Simulation summary

[GGA-PBEsol] clean Si(111)-2×2 with adatoms, band of the umbrella of GeH3 bonded to Si (one mode per cell) at the reacting site after the step GeH4(g) → GeH3* + H* (at an adatom and the nearest rest atom (bare Si and bare Si)), cell area 1.5 nm² (remark: not checked against measurements; the product may have lower forms): infrared intensity (per cell, field normal to the surface) = 170 km/mol
[GGA-PBEsol] β-Si₃N₄(0001) functionalized with NH₂ at 6.0/nm² and NH at 6.0/nm², band of the antisymmetric N-H stretch of weakly hydrogen-bonded NH2 bonded to Si (2 modes per cell) at the reacting site before the step N-H* + SiMe2(NMe2)2 → N-SiMe(NMe2)2* + CH4, cell area 1.5 nm² (remark: not checked against measurements): infrared intensity (per cell, field normal to the surface) = 15 km/mol
[r²SCAN+rVV10] hydroxylated α-cristobalite SiO₂(101) (single silanols, 4.9 OH/nm²), band of the C-C stretch of CH3 bonded to C (mixed with the rock of CH3 bonded to C; bend of CH bonded to two C and Ru; one mode per cell) at the reacting site after the step O-H* + Ru(EtCp)(dmpd) → O-Ru(EtCp)* + Hdmpd (dmpd = 2,4-dimethylpentadienyl), cell area 1.6 nm² (remark: not checked against measurements; the product may have lower forms): infrared intensity (per cell, field normal to the surface) = 0.2 km/mol